Computed values

At the HSE level, Mg$_2$Zn$_3$Se$_4$Te in R3m, #160 shows a calculated band gap of 1.55 eV.
According to HSE, Ba$_2$Pd$_2$SiGe$_5$ in Amm2, #38 (+1.2% shear strain between [010] and [100]) has a density of states within about 0.2 eV of the Fermi level of 0.307 states/eV per atom, an energy relative to the unstrained cell of 0.172 meV/atom and a shear stress of 0.246 GPa.
At the AM05 level, SnZrI$_6$ in R$\bar{3}$, #148 shows an energy of formation of -0.81 eV per atom.
At the B3LYP level, ScBS$_3$ in R$\bar{3}$c, #167 shows a calculated band gap of 2.72 eV.